First-principles data

ZnCo2Si (P4/mmm) by PET-OMat-S (machine-learned potential) -> mean atomic volume 11.2 Å3/atom
MnMoVGe (F-43m) by PBEsol (remark: not the ground state) -> density of states within about 0.4 eV of the Fermi energy 0.911 states/eV per atom, electron spin polarization in an energy window around E_F -10.88 %
Nb6TlIn (Pm-3), 1 + 1 superlattice by PBEsol -> formation energy from the elements 0.07 eV atom⁻¹
t-ZrO2 by PBEsol -> elastic constant C44 34.26 GPa, ν_VRH 0.322, longitudinal wave speed c_L in a polycrystal 6.906 km/s, transverse acoustic velocity v_T in polycrystalline form 3.538 km/s, Θ_D (elastic) 528.9 K; vs experiment: Poisson's ratio = 0.31 (298 K, partially stabilised with 3 mol% Y2O3); ZrO2 (phase not stated): longitudinal speed of sound = 7020 m/s (ceramic, sample density 5.70 g/cm3), transverse speed of sound = 3660 m/s (ceramic, sample density 5.70 g/cm3)
HgZnMg4As4 (P3m1), 1:1 superlattice by HSE06 -> mass per unit volume 5.273 g/cm³, average nearest-neighbor distance 2.668 Å, lattice constant a 4.213 Å, c-axis length 13.58 Å, mean interatomic distance between zinc and its 7 nearest neighbouring atoms 2.782 Å, mean interatomic distance between mercury and its 7 nearest neighbouring atoms 2.833 Å
MgGeSbAs (I212121), 1:1 superlattice by PET-MAD-S 1.6 (machine-learned potential) -> formation energy from the elements -0.21 eV atom⁻¹
MoCoAs2 (P63/mmc) by LDA -> density of states within about 0.4 eV of the Fermi energy 0.480 states/eV per atom
MnCrP2 (Pmn21) by PBEsol -> formation energy from the elements -0.68 eV atom⁻¹